Calculated properties

compound & symmetry & system & theory & remark & result \\
\hline
V$_{15}$Fe & Cmmm & 8 GPa & PET-MAD-S 1.6 (machine-learned potential) & - & V/N 12.5 Å^3/atom \\
ordered PbSe$_{0.25}$S$_{0.75}$ & Cmmm & - & PBEsol & doubtful: the gap is so narrow that the bands may be crossed or inverted & computed smallest direct gap 0.132 eV \\
ScPdLiAl & I-4m2 & - & PBEsol & - & DOS within ~0.2 eV of E$_F$ 0.815 states/eV per atom; Fermi velocity averaged over the Fermi surface 3.016 10⁵ m/s; G$_{VRH}$ 48.70 GPa; E$_{VRH}$ 125.3 GPa; c$_{11}$ 141.6 GPa; c$_{12}$ 75.72 GPa \\
AgNa$_2$Cl$_3$ & P-3m1 & using the KNa$_2$Cl$_3$ cell parameters & HSE06 & - & computed band gap 4.17 eV \\
CsGeN & P4/nmm & - & PBEsol & - & computed band gap 2.26 eV \\
LiBGeS4 & I-4 & I-4 order with 78% unlike pairs & HSE06 & doubtful: it includes the strain energy of another functional's geometry & E − E(I-4 order, 100% unlike pairs) 35.86 meV/atom \\
Zn4P6N12S & I-43m & - & LDA & - & computed smallest direct gap 4.267 eV \\
RuIrNi$_2$Cu$_8$ & I4/mmm & - & PBEsol & - & formation energy from the elements 0.11 eV atom⁻¹ \\
DyCuNiGe$_2$ & I-4m2 & under uniaxial strain of -4.5% in the [100] direction, other dimensions fixed & PBEsol & - & computed band gap 0.00 eV \\
Y$_3$TiCo$_8$ & R3m & 2.5 GPa & PBEsol+DMFT & - & long-time d-shell moment in the paramagnet (maximum over sites) 0.362 Bohr magnetons; maximum instantaneous local moment of a d shell 1.653 Bohr magnetons; quasiparticle mass enhancement 1/Z 1.583 \\
LaAu$_2$Li$_2$ & I4/mmm & biaxially strained by +1.6% in the (001) plane & CHGNet 0.3.0 (machine-learned potential) & doubtful: it relaxed to a cell whose proportions differ from the given one's by over 8% & E(ε) − E(0) 1.999 meV/atom; avg. in-plane stress (+ = tension) 0.901 GPa \\
AgAl2AsSe2 & I-4m2 & - & r2SCAN & - & Debye characteristic temperature from elastic data 264.0 K \\
Li$_2$CaGeSe$_4$ & I-42m & using the Li$_2$PbGeSe$_4$ cell parameters & PBEsol & - & bulk elastic modulus 33 GPa \\
MgPb$_2$SSe$_2$ & Cmc2$_1$ & - & HSE06 & - & computed band gap 1.56 eV \\
Li2CP2 & I4/mmm & - & PBEsol & doubtful & electron band mass 0.31 mₑ \\
CaSbAsO$_6$ & P312 & - & PBEsol & - & low-frequency dielectric constant 10.0 \\
BiSF & Pnma & - & PET-MAD-S 1.6+D3(BJ) (machine-learned potential) & - & bulk elastic modulus 43 GPa \\
W$_2$IrRh$_3$Al$_2$ & Fmm2 & - & PET-OMAD-S (machine-learned potential) & - & V/N 13.9 Å^3/atom \\
K$_2$InBr$_4$Cl & I4mm & - & MVS & - & computed smallest direct gap 3.854 eV \\
MgB4 & Pnma & +2.4% biaxial strain in the (100) plane, other dimensions held & M06-HF & - & computed smallest direct gap 4.516 eV \\
InB$_3$N$_4$ & Cm & - & r2SCAN+rVV10 & without LO-TO splitting & highest phonon wavenumber at q = 0 (without LO–TO splitting) 1395 cm^-1 \\
MnCoNbSi₂ & I4̄m2 & - & r2SCAN & not the ground state; doubtful & frequency of the lowest Γ-point optical mode (negative values denote imaginary frequencies) 142.2 cm^-1 \\
B$_7$N$_3$P$_3$As & Imm2 & uniaxially strained by +1.6% along [001] & r2SCAN & - & lattice parameter a 2.966 Å; lattice parameter b 2.973 Å; c-axis lattice parameter 29.84 Å; D$_{calc}$ 3.604 g/cm³; mean nearest-neighbor separation 1.797 Å; d$_{min}$(B–first shell) 1.702 Å \\
NbPt$_2$Se$_4$STe & Cm & - & r2SCAN & - & Nb-site bond length averaged over the 8 nearest neighbours 2.766 Å \\
In$_3$AlSb$_2$As$_2$ & P3m1 & - & PBEsol & without LO-TO splitting & highest phonon wavenumber at q = 0 (without LO–TO splitting) 340 cm^-1 \\
Mg6SnO8 & Fm-3m & - & PBEsol & doubtful & direction-averaged hole mass m$_h$ (harmonic mean) 1.547 mₑ \\
Rb2GeClBr3 & Immm & - & PBEsol & - & formation energy from the elements -1.43 eV atom⁻¹ \\
MgY$_2$Ni$_9$ & R3m & - & HSEsol & - & computed band gap 0.00 eV \\
Mo$_4$Co$_2$NiPt & Pmm2 & - & HSE06 & - & DOS within ~0.4 eV of E$_F$ 0.532 states/eV per atom \\
V$_4$ZnC$_2$As & P-6m2 & uniaxially strained by -1.5% along [11-20] & HSE06 & - & computed band gap 0.00 eV \\
orthorhombic potassium niobate & - & 2.5 GPa & r2SCAN & - & electron band mass 0.50 mₑ \\
Na$_2$Ga$_2$S$_3$Se & R3m & - & r2SCAN+D3(BJ) & - & formation energy from the elements -0.32 eV atom⁻¹ \\